Simulation summary

Si3Ge (P-4m2) with C on 12.5% of the Ge sites (1.5×10²¹ cm⁻³), ordered alloy, periodic array of neutral dopants, at the undoped r2SCAN lattice, no spin-orbit coupling | r2SCAN (remark: not checked against measurements) | VBM shift upon doping, with host-core alignment -0.029 eV | band-unfolding weight of the VBM state 91 % | C contribution to the valence band maximum 2.5 % | EC(doped) − EC(undoped) with the host cores aligned -0.023 eV | unfolded spectral weight of the conduction band minimum 90 % | C character at the bottom of the conduction band 5.1 %